DFT results

NaErSe2 (0001) [#166] (terminated by half a plane of Na over Se, from the bulk band edges) was studied in DFT-HSE06 (remark: 4f levels left out), where its conduction band minimum below the vacuum level equals 0.81 eV.

Within DFT-HSE06, the H-Ti pair (H(i)–Ti(Si)) in 4H-SiC is found to have a total magnetization for charge state q = +1 of 0 μB and a total magnetization for charge state q = -1 of 0 μB.

Within DFT-HSE06, InTeI (100) [#14] (terminated by I over Te, from the bulk band edges) is found to have a conduction band minimum below the vacuum level of 4.09 eV.

Within DFT-r2SCAN, Nd2Zn5Sn (010) [#63] (terminated by half a plane of Sn over 2 Nd) is found to have a work function Φ of 3.59 eV.

Ba2GeO4 (010) [#14] (terminated by half a plane of Ba2O2 over Ba, 2 O, GeO, GeO, 2 O, Ba and Ba2O2, from the bulk band edges) was studied in DFT-HSE06, where its IP equals 5.30 eV.

Within DFT-HSE06, the La-Hf pair (La(Zr)–Hf(Zr)) in m-ZrO2 is found to have a pair binding energy (positive = bound) for (Hf(Zr)-La(Zr))⁰ from Hf(Zr)⁰ + La(Zr)⁰ of 0.04 eV and a pair binding energy (positive = bound) for (Hf(Zr)-La(Zr))¹⁻ from Hf(Zr)⁰ + La(Zr)¹⁻ of 0.01 eV.

Within r²SCAN+rVV10 with HSE06 band edges, the Cd self-interstitial in Cd3BeTe4 [#121] (remark: further charges may be stable) is found to have an unpaired electron number in the q = +2 state of 0.00, an unpaired electron number in the q = +1 state of 1 and an unpaired electron number in the q = 0 state of 0.00.

O on P's site in MgSnAsP [I212121] was studied in r²SCAN+rVV10 with HSE06 band edges, where its unpaired electron number in the q = +1 state equals 0.00, its unpaired electron number in the q = 0 state equals 1 and its unpaired electron number in the q = -1 state equals 0.00.

Within DFT-r2SCAN, a dilute Rh solute in Ti6C2O [P42/mnm] (remark: it replaces Ti; with a chemical potential of -0.11 eV for the replaced atom) is found to have a ΔH_sol (elemental solute reference) of 1.13 eV.

Within DFT-HSE06, a vacant Se site in WMoSe4 [#187] (2g (0, 0, 0.37)) is found to have a (0/1-) defect level above the top of the valence band of 0.86 eV and a (0/1-) defect level below the bottom of the conduction band of 0.56 eV.

A vacant Si site in MgCdSi2As4 [#82] (2d site at (0, 0.5, 0.75)) was studied in r²SCAN with HSE06 band edges (remark: further charges may be stable), where its full width at half maximum of the emission band at room temperature for electron capture at charge +1 equals 0.39 eV.

Within DFT-HSE06, CaAlB3O7 (010) [#67] (terminated by CaO over BO, from the bulk band edges) is found to have a conduction band minimum below the vacuum level of -0.71 eV.